First-principles data

Crystal & Space group & System & Theory & Remark & Result \\
\hline
Ni2CuAl & Fmmm & - & r²SCAN & - & calculated energy gap 0.00 eV \\
Ga1 K1 Se2 & I$\bar{4}$2d, no. 122 & - & TASK & - & hole effective mass (harmonic mean over directions) 0.806 m0 \\
CdZn3S4 & R3m & at 3 GPa & r²SCAN & without LO-TO splitting & highest-frequency Γ mode without LO–TO splitting 362 cm-1 \\
Ir3 Zn1 & P4/mmm, no. 123 & - & GGA-PBEsol & - & single-crystal elastic constant C13 208.5 GPa; single-crystal elastic constant C33 358.2 GPa; single-crystal elastic constant C44 136.4 GPa; intraband plasma frequency ω$_{p}$ (isotropic average) 6.713 eV; bare in-plane plasma frequency ω$_{p}$,ab 7.157 eV; ω$_{p}$ ∥ c 5.723 eV \\
Al2 Sc1 Si1 & Cmcm, no. 63 & - & HSE & - & electronic density of states near the Fermi level (within about 0.2 eV) 0.362 states/eV per atom \\
Bi1 Ir2 Sb1 Zr2 & P$\bar{4}$m2, no. 115 & - & DFT-LDA & - & cell volume per atom 21.0 Å3/atom \\
Cd4 Te7 Zn3 & R3m, no. 160 & - & GGA-PBEsol & - & elastic Debye temperature θ$_{D}$ 181.4 K \\
B2 N1 P1 & Pmn2$_{1}$, no. 31 & - & GFN1-xTB (tight binding) & - & cell volume per atom 8.8 Å3/atom \\